## NiAs-type ZrTe
DFT (r2SCAN) results
stiffness matrix element C11: 130 GPa
stiffness matrix element C12: 69.9 GPa
stiffness matrix element C13: 78.6 GPa
stiffness matrix element C33: 201 GPa
stiffness matrix element C44: 112 GPa

## MnRh5Pd2 [I4/mmm, #139]
DFT (r2SCAN) results
stiffness matrix element C11: 325 GPa
stiffness matrix element C12: 178 GPa
stiffness matrix element C13: 176 GPa
stiffness matrix element C33: 311 GPa
stiffness matrix element C44: 133 GPa
stiffness matrix element C66: 143 GPa